Calculated properties

At the RPBE level, Mg diffusion along the Σ11 (113)[1-10] symmetric tilt grain boundary in fcc Cu (remark: the same calculation in r2SCAN missed its lab check) shows an energy of Mg in the substitutional position above its ground-state configuration there of 0.00 eV and an E(Mg_Cu + V_Cu pair) − E(most stable Mg state there) of 0.38 eV.